DFT (r2SCAN) run on HfPtRuSb2Ti (space group Cc) finished: shortest distance from Ti to its first shell of neighbours = 2.639 Å, longest distance from Ti to its first shell of neighbours = 3.218 Å